DFT results

## Cd2Zn4SSe5 (space group Cm, #8)
r2SCANh results
calculated smallest direct gap: 2.053 eV

## Bi3SbS2Te4 (space group R3m), -3.6% biaxial strain in the (0001) plane, other dimensions held
r2SCAN+D3(BJ) results
calculated smallest direct gap: 0.882 eV

## C9H5N (space group P-1), at 0.5 GPa
HSE06+D3(BJ) results
remark: doubtful: the cell isn't fully relaxed
calculated smallest direct gap: 3.976 eV
hole mass (harmonic mean over directions): 3.183 m_e

## ordered Cs0.75Na0.25Te (space group Immm, #71), +0.8% [001] uniaxial strain
DFT (LDA) results
calculated smallest direct gap: 0.625 eV

## PbAu2GeO4 (space group I222, #23)
DFT (LDA) results
calculated smallest direct gap: 1.297 eV

## SeOCl2 (space group P21/m), at 1.5 GPa
r2SCAN+D3(BJ) results
calculated smallest direct gap: 3.345 eV

## C24H18N6 (space group P-1, #2)
SCC-DFTB+LJ (tight binding) results
calculated smallest direct gap: 0.312 eV

## ordered Cd0.125Zn0.875O (space group P3m1, #156)
BLYP results
calculated smallest direct gap: 0.404 eV

## NaLaRuH6 (sodium lanthanum ruthenium hydride) (space group F-43m, #216)
DD-RSH-CAM results
calculated smallest direct gap: 4.787 eV

## Sr2LaNbO6 (strontium lanthanum niobium oxide) (space group C2/m, #12), lattice fixed to that of Ba2LaNbO6
DFT (PBEsol) results
calculated smallest direct gap: 3.273 eV

## C6H6BIO2 (space group P-1, #2), external pressure of 1.5 GPa
MS-B86bl results
calculated smallest direct gap: 3.458 eV

## ordered HfSnS3.5Se0.5 (space group P3m1, #156)
HISS results
calculated smallest direct gap: 2.341 eV

## CuAg3Mo2Te8 (copper silver molybdenum telluride) (space group F222, #22), biaxial ε_∥ = +1%, (010) plane
BEEF-vdW results
remark: doubtful: the gap is so narrow that the bands may be crossed or inverted
calculated smallest direct gap: 0.247 eV

## C3H10Cl2N2O4 (space group P-1, #2)
TASK results
calculated smallest direct gap: 7.036 eV

## Ga6As3P2Sb (space group Cm, #8), ε = +3% along [001], all other strain components zero
hybrid DFT (HSE06) results
calculated smallest direct gap: 0.912 eV
median energy of the optical transitions: 3.909 eV

## MgHF (space group Pmn21)
B1WC results
calculated smallest direct gap: 6.191 eV
median energy of the optical transitions: 10.30 eV